DFT results

| crystal | symmetry | system | functional | remark | result |
|---|---|---|---|---|---|
| SrF₄ | No. 12 | hole carriers | r2SCAN+SOC | - | Seebeck coefficient at 900 K and a carrier concentration of 1e+18 cm⁻³ 891 uV/K; Seebeck coefficient at 900 K and a carrier concentration of 1e+19 cm⁻³ 693 uV/K; Seebeck coefficient at 900 K and a carrier concentration of 1e+20 cm⁻³ 494 uV/K; Seebeck coefficient at 900 K and a carrier concentration of 1e+21 cm⁻³ 296 uV/K |
| alpha-La₂S₃ | - | hole carriers | r2SCAN+SOC | The undoped crystal's own electrons and holes change the coefficient by 10 μV/K or more up to 10¹⁸ per cm³ at 900 K, and the second set's often at heavier doping and lower temperature too. Those values hang on the gap, and on giving electrons and holes the same relaxation time. r2SCAN usually makes a gap too narrow. HSE06 gives these bands a gap of 1.68 eV | Seebeck coefficient at 900 K and a carrier concentration of 1e+18 cm⁻³ 748 uV/K; Seebeck coefficient at 900 K and a carrier concentration of 1e+19 cm⁻³ 564 uV/K; Seebeck coefficient at 900 K and a carrier concentration of 1e+20 cm⁻³ 367 uV/K; Seebeck coefficient at 900 K and a carrier concentration of 1e+21 cm⁻³ 174 uV/K |
| CuScHfS4 | Imma | electrons | r2SCAN+SOC | The undoped crystal's own electrons and holes change the coefficient by 10 μV/K or more up to 10¹⁸ per cm³ at 300 K, up to 10¹⁹ at 600 K and up to 10¹⁹ at 900 K, and the second set's often at heavier doping and lower temperature too. Those values hang on the gap, and on giving electrons and holes the same relaxation time. r2SCAN usually makes a gap too narrow. HSE06 gives these bands a gap of 0.89 eV | Seebeck coefficient at 900 K and a carrier concentration of 1e+18 cm⁻³ -36 uV/K; Seebeck coefficient at 900 K and a carrier concentration of 1e+19 cm⁻³ -82 uV/K; Seebeck coefficient at 900 K and a carrier concentration of 1e+20 cm⁻³ -132 uV/K |
| MgBe₂As₂ | No. 164 | electrons as charge carriers | HSE06+SOC | - | Seebeck coefficient at 900 K and a carrier concentration of 1e+18 cm⁻³ -506 uV/K; Seebeck coefficient at 900 K and a carrier concentration of 1e+19 cm⁻³ -344 uV/K; Seebeck coefficient at 900 K and a carrier concentration of 1e+20 cm⁻³ -162 uV/K |
| Ca3MoO6 | P21/c | electrons | HSE06+SOC | - | Seebeck coefficient at 900 K and a carrier concentration of 1e+18 cm⁻³ -768 uV/K; Seebeck coefficient at 900 K and a carrier concentration of 1e+19 cm⁻³ -570 uV/K; Seebeck coefficient at 900 K and a carrier concentration of 1e+20 cm⁻³ -373 uV/K; Seebeck coefficient at 900 K and a carrier concentration of 1e+21 cm⁻³ -187 uV/K |
| KSbB2O6 | Cc | holes | HSE06+SOC | - | Seebeck coefficient at 900 K and a carrier concentration of 1e+18 cm⁻³ 801 uV/K; Seebeck coefficient at 900 K and a carrier concentration of 1e+19 cm⁻³ 602 uV/K; Seebeck coefficient at 900 K and a carrier concentration of 1e+20 cm⁻³ 404 uV/K; Seebeck coefficient at 900 K and a carrier concentration of 1e+21 cm⁻³ 204 uV/K |
| Sr₂HfZrO₆ | No. 225 | electrons as charge carriers | r2SCAN+SOC | - | Seebeck coefficient at 900 K and a carrier concentration of 1e+18 cm⁻³ -672 uV/K; Seebeck coefficient at 900 K and a carrier concentration of 1e+19 cm⁻³ -474 uV/K; Seebeck coefficient at 900 K and a carrier concentration of 1e+20 cm⁻³ -282 uV/K; Seebeck coefficient at 900 K and a carrier concentration of 1e+21 cm⁻³ -124 uV/K |
| BaPbF6 | R-3 | holes | HSE06+SOC | - | Seebeck coefficient at 900 K and a carrier concentration of 1e+18 cm⁻³ 911 uV/K; Seebeck coefficient at 900 K and a carrier concentration of 1e+19 cm⁻³ 713 uV/K; Seebeck coefficient at 900 K and a carrier concentration of 1e+20 cm⁻³ 515 uV/K; Seebeck coefficient at 900 K and a carrier concentration of 1e+21 cm⁻³ 317 uV/K |
| Zn₃Al₂Se₆ | No. 146 | hole carriers | HSE06+SOC | - | Seebeck coefficient at 900 K and a carrier concentration of 1e+18 cm⁻³ 702 uV/K; Seebeck coefficient at 900 K and a carrier concentration of 1e+19 cm⁻³ 504 uV/K; Seebeck coefficient at 900 K and a carrier concentration of 1e+20 cm⁻³ 309 uV/K; Seebeck coefficient at 900 K and a carrier concentration of 1e+21 cm⁻³ 134 uV/K |
| Ca4Ni3C5 | C2/m | electrons | r2SCAN+SOC | The undoped crystal's own electrons and holes change the coefficient by 10 μV/K or more up to 10²¹ per cm³ at 300 K, up to 10²¹ at 600 K and up to 10²¹ at 900 K, and the second set's often at heavier doping and lower temperature too. Those values hang on the overlap, and on giving electrons and holes the same relaxation time. r2SCAN can close a real gap. HSE06 gives these bands no gap | Seebeck coefficient at 900 K and a carrier concentration of 1e+18 cm⁻³ -22 uV/K; Seebeck coefficient at 900 K and a carrier concentration of 1e+19 cm⁻³ -22 uV/K; Seebeck coefficient at 900 K and a carrier concentration of 1e+20 cm⁻³ -22 uV/K; Seebeck coefficient at 900 K and a carrier concentration of 1e+21 cm⁻³ -26 uV/K |
| BaIn₂Te₄ | No. 66 | hole carriers | r2SCAN+SOC | The undoped crystal's own electrons and holes change the coefficient by 10 μV/K or more up to 10¹⁸ per cm³ at 900 K, and the second set's often at heavier doping and lower temperature too. Those values hang on the gap, and on giving electrons and holes the same relaxation time. r2SCAN usually makes a gap too narrow. HSE06 gives these bands a gap of 1.40 eV | Seebeck coefficient at 900 K and a carrier concentration of 1e+18 cm⁻³ 648 uV/K; Seebeck coefficient at 900 K and a carrier concentration of 1e+19 cm⁻³ 487 uV/K; Seebeck coefficient at 900 K and a carrier concentration of 1e+20 cm⁻³ 291 uV/K; Seebeck coefficient at 900 K and a carrier concentration of 1e+21 cm⁻³ 109 uV/K |
| AgBiCr4O14 | I4 | holes | HSE06+SOC | The holes are so heavy that they may hop rather than move in bands, which the calculation assumes | Seebeck coefficient at 900 K and a carrier concentration of 1e+18 cm⁻³ 812 uV/K; Seebeck coefficient at 900 K and a carrier concentration of 1e+19 cm⁻³ 614 uV/K; Seebeck coefficient at 900 K and a carrier concentration of 1e+20 cm⁻³ 415 uV/K; Seebeck coefficient at 900 K and a carrier concentration of 1e+21 cm⁻³ 215 uV/K |
| LaZr₃F₁₅ | No. 160 | electrons as charge carriers | HSE06+SOC | The electrons are so heavy that they may hop rather than move in bands, which the calculation assumes | Seebeck coefficient at 900 K and a carrier concentration of 1e+18 cm⁻³ -863 uV/K; Seebeck coefficient at 900 K and a carrier concentration of 1e+19 cm⁻³ -665 uV/K; Seebeck coefficient at 900 K and a carrier concentration of 1e+20 cm⁻³ -466 uV/K; Seebeck coefficient at 900 K and a carrier concentration of 1e+21 cm⁻³ -268 uV/K |
| La3AgSnS7 | P63 | electrons | r2SCAN+SOC | - | Seebeck coefficient at 900 K and a carrier concentration of 1e+18 cm⁻³ -748 uV/K; Seebeck coefficient at 900 K and a carrier concentration of 1e+19 cm⁻³ -549 uV/K; Seebeck coefficient at 900 K and a carrier concentration of 1e+20 cm⁻³ -351 uV/K; Seebeck coefficient at 900 K and a carrier concentration of 1e+21 cm⁻³ -152 uV/K |
| Ag2Al2Te3Se | C2 | electrons | HSE06+SOC | - | Seebeck coefficient at 900 K and a carrier concentration of 1e+18 cm⁻³ -408 uV/K; Seebeck coefficient at 900 K and a carrier concentration of 1e+19 cm⁻³ -220 uV/K; Seebeck coefficient at 900 K and a carrier concentration of 1e+20 cm⁻³ -94 uV/K |
| zinc-blende CdS | No. 216 | electrons as charge carriers | HSE06+SOC | - | Seebeck coefficient at 900 K and a carrier concentration of 1e+18 cm⁻³ -415 uV/K; Seebeck coefficient at 900 K and a carrier concentration of 1e+19 cm⁻³ -224 uV/K; Seebeck coefficient at 900 K and a carrier concentration of 1e+20 cm⁻³ -80 uV/K |
| SnTaNbO₆ | No. 8 | electrons as charge carriers | r2SCAN+SOC | - | Seebeck coefficient at 900 K and a carrier concentration of 1e+18 cm⁻³ -715 uV/K; Seebeck coefficient at 900 K and a carrier concentration of 1e+19 cm⁻³ -517 uV/K; Seebeck coefficient at 900 K and a carrier concentration of 1e+20 cm⁻³ -321 uV/K; Seebeck coefficient at 900 K and a carrier concentration of 1e+21 cm⁻³ -142 uV/K |
| SrMoO₄ | No. 63 | electrons as charge carriers | r2SCAN+SOC | - | Seebeck coefficient at 900 K and a carrier concentration of 1e+18 cm⁻³ -705 uV/K; Seebeck coefficient at 900 K and a carrier concentration of 1e+19 cm⁻³ -507 uV/K; Seebeck coefficient at 900 K and a carrier concentration of 1e+20 cm⁻³ -311 uV/K; Seebeck coefficient at 900 K and a carrier concentration of 1e+21 cm⁻³ -135 uV/K |
| cation-ordered orthorhombic ZnTiN₂ | - | electrons as charge carriers | r2SCAN+SOC | - | Seebeck coefficient at 900 K and a carrier concentration of 1e+18 cm⁻³ -750 uV/K; Seebeck coefficient at 900 K and a carrier concentration of 1e+19 cm⁻³ -552 uV/K; Seebeck coefficient at 900 K and a carrier concentration of 1e+20 cm⁻³ -357 uV/K; Seebeck coefficient at 900 K and a carrier concentration of 1e+21 cm⁻³ -188 uV/K |
| Hf3O3N2 | Cm | electrons | HSE06+SOC | - | Seebeck coefficient at 900 K and a carrier concentration of 1e+18 cm⁻³ -697 uV/K; Seebeck coefficient at 900 K and a carrier concentration of 1e+19 cm⁻³ -498 uV/K; Seebeck coefficient at 900 K and a carrier concentration of 1e+20 cm⁻³ -300 uV/K; Seebeck coefficient at 900 K and a carrier concentration of 1e+21 cm⁻³ -113 uV/K |
| Al₂TiO₅ | No. 36 | hole carriers | HSE06+SOC | - | Seebeck coefficient at 900 K and a carrier concentration of 1e+18 cm⁻³ 870 uV/K; Seebeck coefficient at 900 K and a carrier concentration of 1e+19 cm⁻³ 672 uV/K; Seebeck coefficient at 900 K and a carrier concentration of 1e+20 cm⁻³ 473 uV/K; Seebeck coefficient at 900 K and a carrier concentration of 1e+21 cm⁻³ 277 uV/K |
| GeSiSe₃ | No. 12 | hole carriers | r2SCAN+SOC | The undoped crystal's own electrons and holes change the coefficient by 10 μV/K or more up to 10¹⁸ per cm³ at 900 K, and the second set's often at heavier doping and lower temperature too. Those values hang on the gap, and on giving electrons and holes the same relaxation time. r2SCAN usually makes a gap too narrow. HSE06 gives these bands a gap of 1.55 eV | Seebeck coefficient at 900 K and a carrier concentration of 1e+18 cm⁻³ 602 uV/K; Seebeck coefficient at 900 K and a carrier concentration of 1e+19 cm⁻³ 469 uV/K; Seebeck coefficient at 900 K and a carrier concentration of 1e+20 cm⁻³ 272 uV/K; Seebeck coefficient at 900 K and a carrier concentration of 1e+21 cm⁻³ 74 uV/K |
| ZnRh2Se4 | Fd-3m | electrons | HSE06+SOC | - | Seebeck coefficient at 900 K and a carrier concentration of 1e+18 cm⁻³ -656 uV/K; Seebeck coefficient at 900 K and a carrier concentration of 1e+19 cm⁻³ -485 uV/K; Seebeck coefficient at 900 K and a carrier concentration of 1e+20 cm⁻³ -294 uV/K; Seebeck coefficient at 900 K and a carrier concentration of 1e+21 cm⁻³ -139 uV/K |
| BaCaZr2O6 | Imm2 | electrons | HSE06+SOC | - | Seebeck coefficient at 900 K and a carrier concentration of 1e+18 cm⁻³ -732 uV/K; Seebeck coefficient at 900 K and a carrier concentration of 1e+19 cm⁻³ -534 uV/K; Seebeck coefficient at 900 K and a carrier concentration of 1e+20 cm⁻³ -341 uV/K; Seebeck coefficient at 900 K and a carrier concentration of 1e+21 cm⁻³ -172 uV/K |